compound & space group & theory & computed electronic band gap [eV] \\
\hline
K2P2O5F2 & C2/c & HSE06 & 7.1 \\